Ge2O3(SO4) (space group Pmn2_1, No. 31) by r2SCAN+rVV10 => elastic constant (C44) 5.8 GPa, elastic constant (C55) 28.7 GPa, elastic constant (C66) 9.3 GPa
AgB3O5 (space group Pna21) by r²SCAN => elastic constant (C11) 136 GPa, elastic constant (C12) 69.9 GPa, elastic constant (C13) 105 GPa, elastic constant (C22) 249 GPa, elastic constant (C23) 89.7 GPa, elastic constant (C33) 120 GPa
LaYMg2Au4 (space group R-3m, No. 166) by r²SCAN => elastic constant (C11) 121 GPa, elastic constant (C12) 71.0 GPa, elastic constant (C13) 65.7 GPa, elastic constant (C33) 83.3 GPa, elastic constant (C44) 29.7 GPa, elastic constant (C14) -0.4 GPa
Zr4Ni3Rh (space group Pmm2) by r²SCAN => elastic constant (C11) 186 GPa, elastic constant (C12) 138 GPa, elastic constant (C13) 112 GPa, elastic constant (C22) 207 GPa, elastic constant (C23) 136 GPa, elastic constant (C33) 209 GPa
YAg2GaS4 (space group P1) by r²SCAN => elastic constant (C44) 21.0 GPa, elastic constant (C55) 14.8 GPa, elastic constant (C66) 12.2 GPa, elastic constant (C14) -3.9 GPa, elastic constant (C15) -5.6 GPa, elastic constant (C16) 0.0 GPa
Pr2Fe2Si2C (space group C2/m, No. 12) by r²SCAN => elastic constant (C46) 6.5 GPa
SrBi4Cu3O12 (space group Im-3, No. 204) by r²SCAN => elastic constant (C11) 246 GPa, elastic constant (C12) 98.3 GPa, elastic constant (C44) 52.2 GPa
WMoRh2 (space group Pmm2) by r²SCAN => elastic constant (C11) 564 GPa, elastic constant (C12) 172 GPa, elastic constant (C13) 161 GPa, elastic constant (C22) 559 GPa, elastic constant (C23) 202 GPa, elastic constant (C33) 511 GPa
α-Rh2O3 by r²SCAN => elastic constant (C11) 388 GPa, elastic constant (C12) 197 GPa, elastic constant (C13) 196 GPa, elastic constant (C33) 318 GPa, elastic constant (C44) 168 GPa, elastic constant (C14) -19.6 GPa
YPTeS3 (space group P-1, No. 2) by r2SCAN+rVV10 => elastic constant (C11) 67.1 GPa, elastic constant (C12) 6.4 GPa, elastic constant (C13) 11.3 GPa, elastic constant (C22) 52.8 GPa, elastic constant (C23) 12.4 GPa, elastic constant (C33) 19.2 GPa
Pd2Pt8Zn (space group C2/m, No. 12) by r²SCAN => elastic constant (C46) -4.7 GPa
rocksalt KBr (space group Fm-3m, No. 225) by r2SCAN+rVV10 => elastic constant (C11) 44.7 GPa, elastic constant (C12) 4.2 GPa, elastic constant (C44) 5.1 GPa [lab value: C11 34.5 GPa (293 K), C12 6 GPa (single crystal, diffuse X-ray scattering), C44 5.1 GPa (rock-salt, single crystal, 293 K)]
TbOF (space group R-3m, No. 166) by r²SCAN => elastic constant (C11) 251 GPa, elastic constant (C12) 109 GPa, elastic constant (C13) 104 GPa, elastic constant (C33) 225 GPa, elastic constant (C44) 82.9 GPa, elastic constant (C14) 22.9 GPa
Zr2IrPd (space group P2_1/m, No. 11) by r²SCAN => elastic constant (C11) 229 GPa, elastic constant (C12) 148 GPa, elastic constant (C13) 134 GPa, elastic constant (C22) 244 GPa, elastic constant (C23) 155 GPa, elastic constant (C33) 175 GPa
WO3N2H4 (space group P3221) by r2SCAN+U+rVV10 => elastic constant (C11) 83.4 GPa, elastic constant (C12) 26.8 GPa, elastic constant (C13) 7.0 GPa, elastic constant (C33) 95.4 GPa, elastic constant (C44) 12.7 GPa, elastic constant (C14) -1.2 GPa
BaMnP2O7 (space group P-1) by r2SCAN+U => elastic constant (C11) 165 GPa, elastic constant (C12) 46.3 GPa, elastic constant (C13) 45.4 GPa, elastic constant (C22) 64.9 GPa, elastic constant (C23) 29.8 GPa, elastic constant (C33) 132 GPa